Simulation summary

orthorhombic Li₅AgCu₄ in Cmmm, orthorhombic by HSE06 -> lowest zone-centre optic mode frequency (negative when imaginary) 54.12 1/cm
rhombohedral Ga₃AlAs₃Sb in R3m, rhombohedral, +1.2% shear strain between [0001] and [1-100] by r2SCAN -> lowest zone-centre optic mode frequency (negative when imaginary) 44.61 1/cm
monoclinic La₄Ga₂Sn₃Ge₃ in C2, monoclinic by r2SCAN -> lowest zone-centre optic mode frequency (negative when imaginary) -31.81 1/cm
monoclinic Sr₂SnS₄ in P2₁/m, monoclinic by r2SCAN -> lowest zone-centre optic mode frequency (negative when imaginary) -69.17 1/cm, average ε∞ 4.561, direction-averaged n(0) 2.136
monoclinic RuO₄ in C2/c, monoclinic, at 6 GPa by BEEF-vdW -> lowest zone-centre optic mode frequency (negative when imaginary) 64.00 1/cm
tetragonal PdAuIn₂ in P4/mmm, tetragonal, at 15 GPa by SevenNet-l3i5 (machine-learned potential) (remark: doubtful: it relaxed to a cell whose proportions differ from the given one's by over 8%) -> lowest zone-centre optic mode frequency (negative when imaginary) 60.73 1/cm
NaAlSe2 in R-3m by PBEsol+D3 -> lowest zone-centre optic mode frequency (negative when imaginary) 123.9 1/cm
trigonal Mg₃STe₂ in P-3m1, trigonal by PET-OMAD-S+D3(BJ) (machine-learned potential) -> lowest zone-centre optic mode frequency (negative when imaginary) 76.15 1/cm
orthorhombic Ta₄Pt in Fmmm, orthorhombic by PET-OMAD-S (machine-learned potential) -> lowest zone-centre optic mode frequency (negative when imaginary) 42.07 1/cm
rhombohedral Ba₃Lu₄O₉ in R32, rhombohedral by PBEsol -> lowest zone-centre optic mode frequency (negative when imaginary) 17.60 1/cm, average ε∞ 4.420, direction-averaged n(0) 2.102, birefringence (ne − no) 0.048
hexagonal SrZnSi in P6₃/mmc, hexagonal by HISS -> lowest zone-centre optic mode frequency (negative when imaginary) 91.44 1/cm
monoclinic NaGaAs in C2/m, monoclinic, -1% biaxial strain in the (001) plane by PET-OMat-S (machine-learned potential) -> lowest zone-centre optic mode frequency (negative when imaginary) 78.20 1/cm
trigonal Hg₈Se₃Te₅ in P3m1, trigonal by PBEsol -> lowest zone-centre optic mode frequency (negative when imaginary) 11.97 1/cm, lattice thermal conductivity (κxx + κyy + κzz)/3 at 300 K 0.764 W m⁻¹ K⁻¹, lattice thermal conductivity κ⊥ (normal to c) at 300 K 0.681 W m⁻¹ K⁻¹, κL along the c axis at 300 K 0.930 W m⁻¹ K⁻¹, Tr(κL)/3 at 300 K with zero isotopic mass variance 0.765 W m⁻¹ K⁻¹
Be2ZnHgS4 in P-42m, -0.5% biaxial strain in the (001) plane by PBEsol -> lowest zone-centre optic mode frequency (negative when imaginary) 65.67 1/cm, average ε∞ 6.626, direction-averaged n(0) 2.574, birefringence (ne − no) 0.075
4H-SnS₂ in P6₃mc, hexagonal, +1.8% shear strain between [0001] and [1-100] by LDA -> lowest zone-centre optic mode frequency (negative when imaginary) 31.58 1/cm
MgAg2SnTe4 in I-4, -1.2% uniaxial strain along [100] by PBEsol -> lowest zone-centre optic mode frequency (negative when imaginary) 27.77 1/cm
InGa2PSb2 in P3m1 by r2SCAN (remark: metallic, and in good metals electrons carry most of the heat; the lattice part leaves out scattering by electrons, so may be too high) -> lowest zone-centre optic mode frequency (negative when imaginary) 35.25 1/cm, lattice thermal conductivity (κxx + κyy + κzz)/3 at 300 K 8.663 W m⁻¹ K⁻¹, lattice thermal conductivity κ⊥ (normal to c) at 300 K 9.336 W m⁻¹ K⁻¹, Tr(κL)/3 at 300 K with zero isotopic mass variance 8.737 W m⁻¹ K⁻¹
orthorhombic BSeF in Amm2, orthorhombic, on the lattice of BSF by PET-MAD-S 1.6+D3(BJ) (machine-learned potential) -> lowest zone-centre optic mode frequency (negative when imaginary) 78.41 1/cm
tetragonal CaMgAu₂ in P4/mmm, tetragonal, +2.4% shear strain between [100] and [001] by HISS -> lowest zone-centre optic mode frequency (negative when imaginary) 58.92 1/cm
TiV2Co6Sn3 in Immm, at 16 GPa by r2SCAN -> lowest zone-centre optic mode frequency (negative when imaginary) 78.51 1/cm
monoclinic CoC₂N₂S₂ in C2/m, monoclinic by rVV10 (remark: doubtful) -> lowest zone-centre optic mode frequency (negative when imaginary) 51.36 1/cm
ZrSe3 in P21/m, +1.5% biaxial strain in the (001) plane by r2SCAN+D3(BJ) -> lowest zone-centre optic mode frequency (negative when imaginary) 49.74 1/cm
trigonal Ba₃Mg₂Cu₂As₄ in P-3m1, trigonal by r2SCAN -> lowest zone-centre optic mode frequency (negative when imaginary) 47.52 1/cm, lattice thermal conductivity (κxx + κyy + κzz)/3 at 300 K 2.608 W m⁻¹ K⁻¹, lattice thermal conductivity κ⊥ (normal to c) at 300 K 2.656 W m⁻¹ K⁻¹, κL along the c axis at 300 K 2.511 W m⁻¹ K⁻¹, Tr(κL)/3 at 300 K with zero isotopic mass variance 2.636 W m⁻¹ K⁻¹
1T-SnSe₂ in P-3m1, trigonal by r2SCAN+D3(BJ) -> lowest zone-centre optic mode frequency (negative when imaginary) 122.6 1/cm
orthorhombic TaNb₅ in Cmmm, orthorhombic by r2SCAN -> lowest zone-centre optic mode frequency (negative when imaginary) 117.2 1/cm
orthorhombic Ga₃AlPAs₃ in Amm2, orthorhombic, -0.75% biaxial strain in the (001) plane by PBEsol -> lowest zone-centre optic mode frequency (negative when imaginary) 57.61 1/cm
Nb7Pt in I4/mmm by r2SCAN -> lowest zone-centre optic mode frequency (negative when imaginary) 108.1 1/cm
rhombohedral LaIrH₆ in R-3m, rhombohedral, +2.4% biaxial strain in the (11-20) plane by r2SCAN+D3(BJ) -> lowest zone-centre optic mode frequency (negative when imaginary) 64.88 1/cm, average ε∞ 6.092, direction-averaged n(0) 2.468
cubic NiAl₂ in Fm-3m, cubic by PBEsol -> lowest zone-centre optic mode frequency (negative when imaginary) 278.8 1/cm
cubic TiCu₂ in Fd-3m, cubic by PBEsol -> lowest zone-centre optic mode frequency (negative when imaginary) 105.8 1/cm
tetragonal TiCo₃Zn₂ in P4/mmm, tetragonal by HSE06 -> lowest zone-centre optic mode frequency (negative when imaginary) 141.1 1/cm
triclinic BeCdGeS₃O in P1, triclinic by PBEsol -> lowest zone-centre optic mode frequency (negative when imaginary) 82.57 1/cm, average ε∞ 5.953, direction-averaged n(0) 2.440